Calculated properties

Calculations on Ti₄SiCN₂ [Pmm2] (on the lattice of Mo4SiCN2) with HISS yield a computed VBM–CBM gap of 0.00 eV. Calculations on Mg₂CdZnO₄ [R3̄m] (at 15 GPa) with r²SCAN yield a relative change in volume ΔV/V_0 of -7.324 %.